{"compound": "clean Ge(001)-2×1, strained by −3.0% in its plane", "system": "reaction SiHCl3(g) → SiHCl2* + Cl* (dissociative adsorption; the two halves go to the two atoms of one dimer) at whichever two nearby dimer atoms give the lowest path (bare Ge and bare Ge), 2.41 nm² cell", "method": "HSE06-D3(BJ)//r²SCAN+rVV10", "remark": "r2SCAN+rVV10 missed its lab check on barriers", "activation barrier relative to the adsorbed state [eV]": 0.40, "relative energy of the transition state (zero = separated reactants) [eV]": -0.15, "reverse barrier [eV]": 1.70, "effective energy barrier (largest climb from any state to any later state on the path) [eV]": 0.40}
{"compound": "SiO₂(101) surface (α-cristobalite) bearing 4.9 OH/nm² as single silanols", "system": "reaction O-H* + O-BCl2* → (O)2BCl* + HCl (later ligand exchange; following O-H* + BCl3 → O-BCl2* + HCl; the grafted B is bonded to one O of the surface), cell cross-section 1.63 nm² parallel to the surface", "method": "RPBE//r²SCAN+rVV10", "remark": "r2SCAN+rVV10 missed its lab check on barriers", "forward reaction barrier, E_a,fwd [eV]": 1.11, "reverse barrier from the adsorbed products [eV]": 0.91}
{"compound": "Si(100)-2×1:H, with a single H on every dimer atom", "system": "reaction MoCp2H2 → MoH(C5H5)2* + H* (opening one of the surface's Si-Si bonds; MoCp2H2 = bis(cyclopentadienyl)dihydridomolybdenum), cell footprint 1.18 nm²", "method": "r²SCAN+rVV10", "remark": "this method missed its lab check on barriers", "activation energy from the adsorbed state [eV]": 1.54, "ΔE_TS (vs. separated reactants) [eV]": 1.04}
{"compound": "OH-terminated amorphous Al₂O₃ (7.2 OH nm⁻²)", "system": "reaction butanal → C4H7O* + H* (as an enolate), cell footprint 1.11 nm²", "method": "optB88-vdW//r²SCAN+rVV10", "remark": "r2SCAN+rVV10 missed its lab check on barriers; includes a surface proton's move; one patch of a glass that a learned potential made; the slab has a lower form", "activation energy from the adsorbed state [eV]": 1.00}
{"compound": "clean Si(001)-(2×1) surface", "system": "reaction SiCl2(g) → SiCl2* (addition to dangling bonds; the Si atom bridges the two sites) at the two atoms of one dimer (bare Ge and bare Ge), cell cross-section 2.36 nm² parallel to the surface", "method": "r²SCAN+rVV10", "remark": "this method missed its lab check on barriers; no saddle was found", "E_a (relative to the path's starting point) [eV]": 0.00}
{"compound": "amorphous HfO2 with 6.7 OH per nm²", "system": "reaction O-H* + hexyne → O-(hexyne·H)* (hexyne = 3-hexyne), 1.19 nm² cell", "method": "r²SCAN+rVV10", "remark": "this method missed its lab check on barriers; a lower path may exist; one patch of a glass that a learned potential made", "activation energy from the adsorbed state [eV]": 1.72, "ΔE_TS (vs. separated reactants) [eV]": 0.77}
{"compound": "β-Si₃N₄(0001) with 6.0 OH/nm² and 6.0 NH/nm²", "system": "reaction O-H* + SiMe2(NMe2)2 → O-SiMe2(NMe2)* + HNMe2 (SiMe2(NMe2)2 = bis(dimethylamino)dimethylsilane), cell footprint 1.50 nm²", "method": "r²SCAN+rVV10", "remark": "this method missed its lab check on barriers; a lower path may exist; the slab has a lower form", "activation energy from the adsorbed state [eV]": 0.76, "ΔE_TS (vs. separated reactants) [eV]": -0.22}
{"compound": "otherwise H-covered 4H-SiC(000-1) with bilayer steps", "system": "reaction GeH4(g) → GeH3* + H* (dissociative adsorption; GeH3 goes to the C atom and H to the Si atom) at an atom of a step's edge and a top atom bonded to it (bare Si and bare C), 2.62 nm² cell", "method": "r²SCAN+rVV10", "remark": "this method missed its lab check on barriers", "activation barrier relative to the adsorbed state [eV]": 0.35, "relative energy of the transition state (zero = separated reactants) [eV]": -0.03, "reverse barrier [eV]": 2.86, "effective energy barrier (largest climb from any state to any later state on the path) [eV]": 0.35}